Computed values

Compound & Symmetry & Theory & Elastic stiffness C44 [GPa] & Elastic stiffness C55 [GPa] & Elastic stiffness C66 [GPa] \\
\hline
Zr2N2Te & Immm & r2SCAN meta-GGA & 14.9 & 59.6 & 106 \\